Calculated properties

harmonic transition-state theory on RPBE//rev-vdW-DF2 gives the surface reaction HfHNF_ads → HfHF_ads + N_ads on HfN(100) terminated by both Hf and N atoms a log10 k_fwd (s⁻¹) at 200 °C of -20.6, a log10 k_fwd (s⁻¹) at 300 °C of -14.8, a log10 k_fwd (s⁻¹) at 400 °C of -10.7 and a log10 of the site-normalized backward rate constant in s⁻¹ at unit coverages, 300 °C of 7.0.
PBEsol on HSE06 geometries gives Mo substituting for Al (Mo_Al) in α-alumina in R-3c, no. 167 (charge +2, spin 1/2, about C1 symmetry, nucleus: Al with 6 O at 1.80 to 2.06 Å, 2.89 Å from the atom with the most spin) (remark: the isotropic part lacks core polarization) a ²⁷Al Fermi contact coupling A_iso of 26.1 MHz and a ²⁷Al dipolar hyperfine coupling b (A_∥ = a_iso + 2b) of 1.41 MHz.
HSE06 ΔSCF on r²SCAN+rVV10 geometries predicts that a Si atom (in C5H16NSi2; bonded to N and 2 C, and to N of the surface) of reacted SiMe3(NHSiMe3) (split into C5H16NSi2 (on Al and N) and CH3 (on Al)) on bare AlN(10-10) (coverage 0.59 per nm²) (remark: not checked against measurements; other products may be lower) has a core-level Si 2p3/2 binding-energy shift relative to Si bonded to N and 3 C in gaseous SiMe3(NHSiMe3) of 0.36 eV.
RPBE//rev-vdW-DF2 predicts that AlH3(N(CH3)3) adsorbed on Mo(110) precovered with 3.6 N(CH3)2 per nm² (1.12 nm² cell) (remark: the same calculation in rev-vdW-DF2 missed its lab check on clean surfaces; the layer rearranges into a higher form than its reference, and a lower one may exist; it may split as it lands) has a surface binding energy of the adsorbate, E_b (negative if bound) of -0.53 eV.
DFT-HSE06 predicts that Ni in an interstitial position next to Zn on a lattice site (Ni_i–Zn_Si) in silicon (charge 0, spin 1, about C3v symmetry, nucleus: Zn with 4 Si at 2.26 to 2.52 Å and 1 Ni at 2.30 Å, part of the defect, 2.3 Å from the atom with the most spin) (remark: the ground state is unsure; the isotropic part lacks core polarization) has an a_iso(⁶⁷Zn) of -4.41 MHz and an axial hyperfine parameter b(⁶⁷Zn) (where A∥ = a + 2b) of -3.43 MHz.
r²SCAN+rVV10 gives the reaction OH* + H2O2 → OOH* + H2O (surface group's replacement) on amorphous InGaZnO4 with a surface OH density of 6.9 nm⁻² (in-plane supercell area of 1.16 nm²) (remark: one patch of a glass that a learned potential made) an E_HOMO − E_vac of the slab after the reaction step with any gaseous product removed of -5.55 eV, a slab ε_LUMO referenced to the vacuum level (after the step, any evolved gas removed) of -3.72 eV and a Δμ_z per cell (z outward, surface after the step minus surface before, any gaseous product removed) of 0.19 e Å.
r²SCAN ΔSCF on HSE06 geometries predicts that a Ga atom (bonded to 3 N at 1.97 to 2.10 Å and 1 Ga at 2.67 Å; 1.8 Å from the defect's centre; 3.9 Å into the GaN from the interface at the N face (000-1) of GaN) at an N vacancy (charge -1; 3.6 Å into the GaN from the interface at the N face (000-1) of GaN) in a stack of epitaxial Al0.25Ga0.75N constrained to the in-plane lattice of its GaN(0001) substrate (remark: atoms' shifts narrowly missed their lab check; one small model of the interface; the alloy is an ordered stand-in) has a Ga 2p chemical shift relative to the same atom in the absence of the defect of -0.82 eV.
PBEsol on r²SCAN+rVV10 geometries gives a shorted FeCAP made of (001)-oriented Pca21 HfO2 and W(110) electrodes (8 cation planes thick, bcc W strained to fit the film, abrupt single-domain model, polarization counted from cubic fluorite, with 1/2 O removed and 1/2 N added for each outermost cation at its top interface) (remark: not checked against measurements) a difference in average electron barrier height of the two interfaces (polarization up minus down) of -0.47 eV and a [E(P↑) − E(P↓)]/A of 0.09 J/m^2.
optB88-vdW//rev-vdW-DF2 gives the reaction SiH4* → SiH3* + H* on Si-terminated TaSi2(10-12) precovered with 7.9 Br per nm² (1.53 nm² cell) (remark: the same calculation in rev-vdW-DF2 missed its lab check on clean surfaces' barriers; the surface itself rearranges; it may split as it lands; the layer has a lower arrangement that the search missed; the layer rearranges into a higher form than its reference, and a lower one may exist; may include a further rebuilding of the surface; getting through the layer probably has a higher barrier) an E_a from the adsorbed reactant of 1.58 eV.
r²SCAN+rVV10 predicts that a loss peak (mostly the O-H stretch of weakly hydrogen-bonded OH bonded to Si) in the infrared difference spectrum (after less before, reacting groups only, field normal to the surface, 20 cm-1 line width) of the step Zr-O-H* + HfCl4 → Zr-O-HfCl3* + HCl (earlier: ZrCl4 binds at O-H and loses Cl as HCl, then H2O replaces the grafted group's Cl with OH, releasing HCl (three times)) on alpha-cristobalite SiO2 (101) surface carrying 4.9 × 10¹⁴ single silanols/cm² (in-plane cell area of 1.6 nm²) (remark: such values missed their lab check in r2SCAN+rVV10; the product may have lower forms) has a wave number (harmonic) of 3752 cm⁻¹.
HSE06-D3(BJ)//r²SCAN+rVV10 gives a neutral Se atom on As's site in clean GaAs (111)A substrate with the (2×2) surface structure (A = 1.66 nm² per surface cell) (remark: r2SCAN+rVV10 missed its lab check; may include the trapping of the dopant's carrier) a ΔE_seg from atomic layer 6 to a threefold site of atomic layer 2 (top layer = 1), negative if favourable of -0.63 eV.
PBEsol ΔSCF on r²SCAN geometries predicts that Ge on Zr's site next to Si on Zr's site in monoclinic ZrO2 in P21/c (charge 0, atom: Ge with 5 O at 1.82 to 1.95 Å, part of the defect) (remark: such values missed their lab check) has a ΔE_B(Ge 2p) relative to Ge_Zr (q = 0) of 0.04 eV.